Calculated properties

a learned potential, on a structure that it relaxed and DFT didn't predicts that cubic Y3InO6 (space group #206) (partner: Ag(001)) has a work of adhesion to Ag(001) from a machine-learning potential (structure relaxed with the potential, not with DFT) of 0.81 J m⁻², a wetting ratio W_ad/2γ with Ag(001) (ML potential at its own optimized geometry, not DFT-optimized) of 0.31 and an interfacial energy γ_int against Ag(001) computed and optimized with a machine learning interatomic potential without DFT optimization of 1.63 J m⁻².